Sn2ZrPtS8, sheet
functional: PBEsol
energy of mixing from SnPtS4 and SnZrS4 as such sheets: 29.92 meV/atom